Simulation summary

* intermetallic Sc2PdAg (110) [No. 123], 11.7 Å film: vdW-DF3-opt2 (remark: doubtful: it includes the strain energy of another functional's geometry) surface formation energy 1.3 J m-2
* lanthanum zinc arsenide (LaZn2As2) [No. 164]: WC calculated band gap Eg 0.0 eV
* thortveitite (scandium disilicate) [No. 12]: SCAN calculated largest gap near EF 4.938 eV, calculated highest occupied to lowest unoccupied eigenvalue gap 4.938 eV
* α-tantalum hemicarbide [No. 164], tantalum-site germanium, 1 in 18: PET-OMAD-S (machine-learned potential) ΔE_sub 3.2 eV
* intermetallic ZrPd6Bi [No. 123]: PBEsol N(E) within ~0.4 eV of EF 0.421 states/eV per atom
* ZrNbGe2Sb2 [No. 99], neutral zirconium on the germanium site, 24-atom cell: r2SCAN N(E) within ~0.4 eV of EF 0.362 states/eV per atom
* WSi2C3 [I-4m2]: r2SCAN cell parameter a 3.110 Å, lattice parameter c 14.02 Å, volumetric mass density 6.763 g/cm³, mean nearest-neighbour distance 1.921 Å, shortest nearest-neighbor distance 1.894 Å
* HfTiAsP [No. 186], neutral titanium vacancy, 32-atom cell: AM05 N(E) within ~0.4 eV of EF 0.431 states/eV per atom
* intermetallic Pt2AgSn4 [No. 166], tin-site antimony (4-fold site), 1 in 16: rev-vdW-DF2 N(E) within ~0.4 eV of EF 0.363 states/eV per atom
* Zr3MnAl3Si2 [P-62m], (10-10) surface, 22.7 Å film: HSE06 calculated band gap Eg 0.0 eV
* Fe5Co6Ge [Immm]: PBEsol net magnetization 1.9 Bohr magnetons per atom
* yttrium scandium sulfide (Y3Sc5S8) [No. 166], scandium-site indium (site 1 of 3), 1 in 10: AM05 (remark: doubtful: it includes the strain energy of another functional's geometry) ΔE_sub 3.3 eV
* intermetallic Ti7Bi [No. 139]: PBEsol (remark: doubtful: it relaxed to a cell whose proportions differ from the given one's by over 8%) N(E) within ~0.4 eV of EF 1.354 states/eV per atom
* MnNi2Al3 [P4/mmm], (110) surface, 5.9 Å film: PBEsol work function 4.8 eV
* intermetallic V5Al4 [No. 139], vanadium-site niobium (next to 6 Al and 6 V), 1 in 15: r2SCAN+SOC N(E) within ~0.4 eV of EF 0.607 states/eV per atom
* CdZn3S3Te [No. 160], neutral tellurium on the zinc site, 32-atom cell: LDA calculated largest gap near EF 0.562 eV, calculated highest occupied to lowest unoccupied eigenvalue gap 0.562 eV
* barium lutetium oxide (Ba2Lu2O5) [No. 123], oxygen-site chlorine (6-fold site), 1 in 20: HSE06 (remark: doubtful) calculated largest gap near EF 2.017 eV, net spin magnetic moment per cell 1 μ_B
* Sn2Si4GeC [Pm]: r2SCAN N(E) within ~0.4 eV of EF 0.108 states/eV per atom, ΔH_mix relative to Sn2Ge5C (Pm) and Sn2Si5C (Pm) -8.434 meV per atom
* strontium silver gallium germanide (SrAg2GaGe) [No. 107], silver-site copper, 1 in 10: HSE06 N(E) within ~0.4 eV of EF 0.328 states/eV per atom
* intermetallic HfZr2Cu (110) [No. 123], 11.1 Å film: mBEEF N(E) within ~0.2 eV of EF 1.232 states/eV per atom
* 2Ha-tantalum diselenide, tantalum-site gold, 1 in 8: PET-MAD-S 1.6 (machine-learned potential) (remark: doubtful: it includes the strain energy of another functional's geometry) ΔE_sub 3.5 eV
* Sc2TeSe [R-3m], (10-10) surface, 11.4 Å film: r2SCAN work function 3.7 eV
* TiFePt2 [P4/mmm], neutral Pt vacancy, 32-atom cell, from the pure elements: r2SCAN (remark: doubtful) defect formation energy 2.9 eV
* intermetallic IrCu, (110) film, about 8 Å thick ({110} on the underlying tetragonal axes): PBEsol work function 5.3 eV